Calculated properties

- C15 LaOs2 (space group Fd-3m), r2SCAN structure: PBEsol + Boltzmann transport with a constant relaxation time (remark: the same calculation in r2SCAN missed its lab check on Hall coefficients for a constant mean free path) normal Hall coefficient at 295 K (low field, negative for n-type conduction) 2.02 ×10⁻¹⁰ m³/C
- Heusler ScNi2In: RPBE + Boltzmann transport with electron-phonon scattering (remark: the same calculation in r2SCAN missed its lab check on Hall coefficients for a constant mean free path) normal Hall coefficient at 295 K (low field, negative for n-type conduction) 0.687 ×10⁻¹⁰ m³/C, μ_Hall (T = 295 K, e-ph scattering only) 4.5 cm²/Vs
- Nb3Ru5B2 (space group P4/mbm), r2SCAN structure: r2SCAN + Boltzmann transport with a constant mean free path (remark: this method missed its lab check; so anisotropic that a polycrystal's value can lie far from the mean) initial slope dρ_H/dB of the ordinary Hall resistivity for B ∥ a at 295 K (negative if electron-like) 6.07 ×10⁻¹⁰ m³/C, normal Hall coefficient at 295 K in a weak magnetic field parallel to c (negative for n-type conduction) 72.3 ×10⁻¹⁰ m³/C, ordinary ⟨R_H⟩ (295 K, B → 0, orientation average) 28.1 ×10⁻¹⁰ m³/C
- monoclinic Ba1 Cu1 N1 (space group C2/c, No. 15), structure optimized with r2SCAN, axes chosen so that a > c > b: LAK + Boltzmann transport with a constant mean free path (remark: the same calculation in r2SCAN missed its lab check; its Fermi surface is small, so slight doping could change this greatly; it has a gap, or nearly one, in some functional, so may be no metal; so anisotropic that a polycrystal's value can lie far from the mean) ordinary ⟨R_H⟩ (295 K, B → 0, orientation average) -1610 ×10⁻¹⁰ m³/C
- hexagonal As1 Ti1 (space group P63/mmc, No. 194), geometry optimized at the r²SCAN level: HSE06 + Boltzmann transport with a constant mean free path (remark: the same calculation in r2SCAN missed its lab check) initial slope dρ_H/dB of the ordinary Hall resistivity for B ∥ a at 295 K (negative if electron-like) -1.64 ×10⁻¹⁰ m³/C, normal Hall coefficient at 295 K in a weak magnetic field parallel to c (negative for n-type conduction) -4.94 ×10⁻¹⁰ m³/C, ordinary ⟨R_H⟩ (295 K, B → 0, orientation average) -2.74 ×10⁻¹⁰ m³/C
- Fe2P-type Pd2Ge, geometry optimized at the r²SCAN level: r2SCAN with spin–orbit coupling + Boltzmann transport with a constant mean free path (remark: the same calculation in r2SCAN missed its lab check; the mean Hall coefficient's sign depends on the scattering that is assumed) initial slope dρ_H/dB of the ordinary Hall resistivity for B ∥ a at 295 K (negative if electron-like) 4.93 ×10⁻¹⁰ m³/C, normal Hall coefficient at 295 K in a weak magnetic field parallel to c (negative for n-type conduction) -3.27 ×10⁻¹⁰ m³/C, ordinary ⟨R_H⟩ (295 K, B → 0, orientation average) 2.19 ×10⁻¹⁰ m³/C
- orthorhombic Ca2 Mg1 Pd2 (space group Immm, No. 71), r2SCAN-optimized geometry with lattice parameters a < b < c: PBEsol + Boltzmann transport with a constant relaxation time (remark: the same calculation in r2SCAN missed its lab check on Hall coefficients for a constant mean free path; the mean Hall coefficient's sign depends on the scattering that is assumed) initial slope dρ_H/dB of the ordinary Hall resistivity for B ∥ a at 295 K (negative if electron-like) 0.282 ×10⁻¹⁰ m³/C, low-field ordinary Hall constant at 295 K for a field applied along the b direction (positive if hole-like) -0.476 ×10⁻¹⁰ m³/C, normal Hall coefficient at 295 K in a weak magnetic field parallel to c (negative for n-type conduction) 0.593 ×10⁻¹⁰ m³/C, ordinary ⟨R_H⟩ (295 K, B → 0, orientation average) 0.133 ×10⁻¹⁰ m³/C
- epsilon-Cu3Sn (space group Pmmn, No. 59), geometry optimized at the r²SCAN level, axis convention a < c < b: HSE06 + Boltzmann transport with a constant relaxation time (remark: the same calculation in r2SCAN missed its lab check on Hall coefficients for a constant mean free path) initial slope dρ_H/dB of the ordinary Hall resistivity for B ∥ a at 295 K (negative if electron-like) 0.356 ×10⁻¹⁰ m³/C, low-field ordinary Hall constant at 295 K for a field applied along the b direction (positive if hole-like) 0.623 ×10⁻¹⁰ m³/C, normal Hall coefficient at 295 K in a weak magnetic field parallel to c (negative for n-type conduction) 1.35 ×10⁻¹⁰ m³/C, ordinary ⟨R_H⟩ (295 K, B → 0, orientation average) 0.777 ×10⁻¹⁰ m³/C
- rhombohedral P3 Sn1 (space group R-3m, No. 166), geometry optimized at the r²SCAN level: PBEsol + Boltzmann transport with a constant mean free path (remark: the same calculation in r2SCAN missed its lab check) initial slope dρ_H/dB of the ordinary Hall resistivity for B ∥ a at 295 K (negative if electron-like) -3.10 ×10⁻¹⁰ m³/C, normal Hall coefficient at 295 K in a weak magnetic field parallel to c (negative for n-type conduction) -0.843 ×10⁻¹⁰ m³/C, ordinary ⟨R_H⟩ (295 K, B → 0, orientation average) -2.35 ×10⁻¹⁰ m³/C
- orthorhombic Mo1 P1 Rh1 (space group Pnma, No. 62), r2SCAN-relaxed structure, b < a < c: r2SCAN + Boltzmann transport with a constant relaxation time (remark: this method missed its lab check on Hall coefficients for a constant mean free path; the mean Hall coefficient's sign depends on the scattering that is assumed; so anisotropic that a polycrystal's value can lie far from the mean) initial slope dρ_H/dB of the ordinary Hall resistivity for B ∥ a at 295 K (negative if electron-like) 13.1 ×10⁻¹⁰ m³/C, low-field ordinary Hall constant at 295 K for a field applied along the b direction (positive if hole-like) -13.3 ×10⁻¹⁰ m³/C, normal Hall coefficient at 295 K in a weak magnetic field parallel to c (negative for n-type conduction) 4.98 ×10⁻¹⁰ m³/C, ordinary ⟨R_H⟩ (295 K, B → 0, orientation average) 1.58 ×10⁻¹⁰ m³/C
- hexagonal Hf1 Mo2 (space group P63/mmc, No. 194), geometry optimized at the r²SCAN level: HSE06 + Boltzmann transport with a constant relaxation time (remark: the same calculation in r2SCAN missed its lab check on Hall coefficients for a constant mean free path) initial slope dρ_H/dB of the ordinary Hall resistivity for B ∥ a at 295 K (negative if electron-like) -0.765 ×10⁻¹⁰ m³/C, normal Hall coefficient at 295 K in a weak magnetic field parallel to c (negative for n-type conduction) 5.44 ×10⁻¹⁰ m³/C, ordinary ⟨R_H⟩ (295 K, B → 0, orientation average) 1.30 ×10⁻¹⁰ m³/C
- orthorhombic Ni1 Sn1 Y1 (space group Pnma, No. 62), r2SCAN-relaxed structure, b < a < c: HSE06 + Boltzmann transport with a constant mean free path (remark: the same calculation in r2SCAN missed its lab check; so anisotropic that a polycrystal's value can lie far from the mean) initial slope dρ_H/dB of the ordinary Hall resistivity for B ∥ a at 295 K (negative if electron-like) 5.30 ×10⁻¹⁰ m³/C, low-field ordinary Hall constant at 295 K for a field applied along the b direction (positive if hole-like) -0.645 ×10⁻¹⁰ m³/C, normal Hall coefficient at 295 K in a weak magnetic field parallel to c (negative for n-type conduction) 3.04 ×10⁻¹⁰ m³/C, ordinary ⟨R_H⟩ (295 K, B → 0, orientation average) 2.56 ×10⁻¹⁰ m³/C
- orthorhombic Au3 Rb2 Tl1 (space group Pmma, No. 51), r2SCAN-optimized geometry with lattice parameters a < b < c: r2SCAN with spin–orbit coupling + Boltzmann transport with a constant mean free path (remark: the same calculation in r2SCAN missed its lab check; the mean Hall coefficient's sign depends on the scattering that is assumed; so anisotropic that a polycrystal's value can lie far from the mean) initial slope dρ_H/dB of the ordinary Hall resistivity for B ∥ a at 295 K (negative if electron-like) -120 ×10⁻¹⁰ m³/C, low-field ordinary Hall constant at 295 K for a field applied along the b direction (positive if hole-like) 94.8 ×10⁻¹⁰ m³/C, normal Hall coefficient at 295 K in a weak magnetic field parallel to c (negative for n-type conduction) 28.9 ×10⁻¹⁰ m³/C, ordinary ⟨R_H⟩ (295 K, B → 0, orientation average) 1.15 ×10⁻¹⁰ m³/C
- cubic B2 Cu5 Pd5 (space group F-43m, No. 216), geometry optimized at the r²SCAN level: HSE06 + Boltzmann transport with a constant relaxation time (remark: the same calculation in r2SCAN missed its lab check on Hall coefficients for a constant mean free path; may not be converged) normal Hall coefficient at 295 K (low field, negative for n-type conduction) -6.46 ×10⁻¹⁰ m³/C
- Li (space group Fm-3m): r2SCAN + Boltzmann transport with electron-phonon scattering (remark: this method missed its lab check on Hall coefficients for a constant mean free path) normal Hall coefficient at 295 K (low field, negative for n-type conduction) -1.26 ×10⁻¹⁰ m³/C, μ_Hall (T = 295 K, e-ph scattering only) 14 cm²/Vs
- LaRhIn2 (space group Cmcm), r2SCAN structure, axes a < c < b: HSE06 + Boltzmann transport with a constant relaxation time (remark: the same calculation in r2SCAN missed its lab check on Hall coefficients for a constant mean free path) initial slope dρ_H/dB of the ordinary Hall resistivity for B ∥ a at 295 K (negative if electron-like) -1.30 ×10⁻¹⁰ m³/C, low-field ordinary Hall constant at 295 K for a field applied along the b direction (positive if hole-like) 7.81 ×10⁻¹⁰ m³/C, normal Hall coefficient at 295 K in a weak magnetic field parallel to c (negative for n-type conduction) 1.51 ×10⁻¹⁰ m³/C, ordinary ⟨R_H⟩ (295 K, B → 0, orientation average) 2.68 ×10⁻¹⁰ m³/C
- YHg (space group Pm-3m), r2SCAN structure: LAK + Boltzmann transport with a constant relaxation time (remark: the same calculation in r2SCAN missed its lab check on Hall coefficients for a constant mean free path; the mean Hall coefficient's sign depends on the scattering that is assumed) normal Hall coefficient at 295 K (low field, negative for n-type conduction) -0.800 ×10⁻¹⁰ m³/C
- cubic Hf1 Sb1 (space group P213, No. 198), geometry optimized at the r²SCAN level: PBEsol + Boltzmann transport with a constant mean free path (remark: the same calculation in r2SCAN missed its lab check; the mean Hall coefficient's sign depends on the scattering that is assumed) normal Hall coefficient at 295 K (low field, negative for n-type conduction) 0.856 ×10⁻¹⁰ m³/C
- orthorhombic Sn2 Ta1 (space group Fddd, No. 70), r2SCAN-optimized geometry with lattice parameters a < b < c: PBEsol + Boltzmann transport with a constant relaxation time (remark: the same calculation in r2SCAN missed its lab check on Hall coefficients for a constant mean free path) initial slope dρ_H/dB of the ordinary Hall resistivity for B ∥ a at 295 K (negative if electron-like) -5.65 ×10⁻¹⁰ m³/C, low-field ordinary Hall constant at 295 K for a field applied along the b direction (positive if hole-like) -3.88 ×10⁻¹⁰ m³/C, normal Hall coefficient at 295 K in a weak magnetic field parallel to c (negative for n-type conduction) 1.67 ×10⁻¹⁰ m³/C, ordinary ⟨R_H⟩ (295 K, B → 0, orientation average) -2.62 ×10⁻¹⁰ m³/C
- β-MoGe2 (space group I4/mmm), r2SCAN structure: LAK + Boltzmann transport with a constant mean free path (remark: the same calculation in r2SCAN missed its lab check; the mean Hall coefficient's sign depends on the scattering that is assumed) initial slope dρ_H/dB of the ordinary Hall resistivity for B ∥ a at 295 K (negative if electron-like) -20.9 ×10⁻¹⁰ m³/C, normal Hall coefficient at 295 K in a weak magnetic field parallel to c (negative for n-type conduction) 58.9 ×10⁻¹⁰ m³/C, ordinary ⟨R_H⟩ (295 K, B → 0, orientation average) 5.73 ×10⁻¹⁰ m³/C
- tetragonal Ag1 O1 (space group P42/mmc, No. 131), geometry optimized at the r²SCAN level: r2SCAN + Boltzmann transport with a constant mean free path (remark: this method missed its lab check; the bands' parts of the mean Hall coefficient nearly cancel, so unequal scattering could change even its sign) initial slope dρ_H/dB of the ordinary Hall resistivity for B ∥ a at 295 K (negative if electron-like) -2.04 ×10⁻¹⁰ m³/C, normal Hall coefficient at 295 K in a weak magnetic field parallel to c (negative for n-type conduction) 1.30 ×10⁻¹⁰ m³/C, ordinary ⟨R_H⟩ (295 K, B → 0, orientation average) -0.926 ×10⁻¹⁰ m³/C
- B2 LuCd: r2SCAN + Boltzmann transport with electron-phonon scattering (remark: this method missed its lab check on Hall coefficients for a constant mean free path) normal Hall coefficient at 295 K (low field, negative for n-type conduction) -0.354 ×10⁻¹⁰ m³/C, μ_Hall (T = 295 K, e-ph scattering only) 2.3 cm²/Vs
- orthorhombic Cl6 N1 Sc4 (space group Pbam, No. 55), structure optimized with r2SCAN, axes chosen so that b > a > c: PBEsol + Boltzmann transport with a constant relaxation time (remark: the same calculation in r2SCAN missed its lab check on Hall coefficients for a constant mean free path; so anisotropic that a polycrystal's value can lie far from the mean; numerically unsure, as it hardly conducts in one direction) initial slope dρ_H/dB of the ordinary Hall resistivity for B ∥ a at 295 K (negative if electron-like) -46.6 ×10⁻¹⁰ m³/C, low-field ordinary Hall constant at 295 K for a field applied along the b direction (positive if hole-like) -46.4 ×10⁻¹⁰ m³/C, normal Hall coefficient at 295 K in a weak magnetic field parallel to c (negative for n-type conduction) 77.5 ×10⁻¹⁰ m³/C, ordinary ⟨R_H⟩ (295 K, B → 0, orientation average) -5.19 ×10⁻¹⁰ m³/C
- B2 ScRu (space group Pm-3m), r2SCAN structure: HSE06 + Boltzmann transport with a constant mean free path (remark: the same calculation in r2SCAN missed its lab check) normal Hall coefficient at 295 K (low field, negative for n-type conduction) 0.629 ×10⁻¹⁰ m³/C
- cubic Al1 Li2 Rh1 (space group F-43m, No. 216), geometry optimized at the r²SCAN level: HSE06 + Boltzmann transport with a constant mean free path (remark: the same calculation in r2SCAN missed its lab check; the mean Hall coefficient's sign depends on the scattering that is assumed) normal Hall coefficient at 295 K (low field, negative for n-type conduction) -0.194 ×10⁻¹⁰ m³/C
- Lu4C7 (space group P21/c), r2SCAN structure, axes a < c < b: PBEsol + Boltzmann transport with a constant relaxation time (remark: the same calculation in r2SCAN missed its lab check on Hall coefficients for a constant mean free path; its Fermi surface is small, so slight doping could change this greatly; it has a gap, or nearly one, in some functional, so may be no metal; the mean Hall coefficient's sign depends on the scattering that is assumed; so anisotropic that a polycrystal's value can lie far from the mean) ordinary ⟨R_H⟩ (295 K, B → 0, orientation average) -22.2 ×10⁻¹⁰ m³/C
- hexagonal B1 Lu1 Pt2 (space group P6222, No. 180), geometry optimized at the r²SCAN level: LAK + Boltzmann transport with a constant mean free path (remark: the same calculation in r2SCAN missed its lab check; the mean Hall coefficient's sign depends on the scattering that is assumed) initial slope dρ_H/dB of the ordinary Hall resistivity for B ∥ a at 295 K (negative if electron-like) 24.5 ×10⁻¹⁰ m³/C, normal Hall coefficient at 295 K in a weak magnetic field parallel to c (negative for n-type conduction) 14.3 ×10⁻¹⁰ m³/C, ordinary ⟨R_H⟩ (295 K, B → 0, orientation average) 21.1 ×10⁻¹⁰ m³/C
- HfPtAl (space group P-62c), r2SCAN structure: r2SCAN + Boltzmann transport with a constant mean free path (remark: this method missed its lab check; so anisotropic that a polycrystal's value can lie far from the mean) initial slope dρ_H/dB of the ordinary Hall resistivity for B ∥ a at 295 K (negative if electron-like) 3.36 ×10⁻¹⁰ m³/C, normal Hall coefficient at 295 K in a weak magnetic field parallel to c (negative for n-type conduction) 21.9 ×10⁻¹⁰ m³/C, ordinary ⟨R_H⟩ (295 K, B → 0, orientation average) 9.54 ×10⁻¹⁰ m³/C
- beta-MgPd3, geometry optimized at the r²SCAN level: LAK + Boltzmann transport with a constant relaxation time (remark: the same calculation in r2SCAN missed its lab check on Hall coefficients for a constant mean free path) normal Hall coefficient at 295 K (low field, negative for n-type conduction) -1.70 ×10⁻¹⁰ m³/C
- monoclinic Bi1 O6 Re2 (space group C2/c, No. 15), structure optimized with r2SCAN, axes chosen so that a > c > b: LAK + Boltzmann transport with a constant mean free path (remark: the same calculation in r2SCAN missed its lab check; so anisotropic that a polycrystal's value can lie far from the mean) ordinary ⟨R_H⟩ (295 K, B → 0, orientation average) -7.95 ×10⁻¹⁰ m³/C
- LiLaBi2 (space group P4/nmm), r2SCAN structure: r2SCAN + Boltzmann transport with a constant relaxation time (remark: this method missed its lab check on Hall coefficients for a constant mean free path; without dispersion, so weakly bound layers or chains may lie too far apart; so anisotropic that a polycrystal's value can lie far from the mean) initial slope dρ_H/dB of the ordinary Hall resistivity for B ∥ a at 295 K (negative if electron-like) -30.7 ×10⁻¹⁰ m³/C, normal Hall coefficient at 295 K in a weak magnetic field parallel to c (negative for n-type conduction) 0.556 ×10⁻¹⁰ m³/C, ordinary ⟨R_H⟩ (295 K, B → 0, orientation average) -20.3 ×10⁻¹⁰ m³/C
- orthorhombic B1 Co1 (space group Pnma, No. 62), structure optimized with r2SCAN, axes chosen so that a > c > b: r2SCAN + Boltzmann transport with a constant relaxation time (remark: this method missed its lab check on Hall coefficients for a constant mean free path; it has a gap, or nearly one, in some functional, so may be no metal) initial slope dρ_H/dB of the ordinary Hall resistivity for B ∥ a at 295 K (negative if electron-like) -47.8 ×10⁻¹⁰ m³/C, low-field ordinary Hall constant at 295 K for a field applied along the b direction (positive if hole-like) -91.9 ×10⁻¹⁰ m³/C, normal Hall coefficient at 295 K in a weak magnetic field parallel to c (negative for n-type conduction) 1.95 ×10⁻¹⁰ m³/C, ordinary ⟨R_H⟩ (295 K, B → 0, orientation average) -45.9 ×10⁻¹⁰ m³/C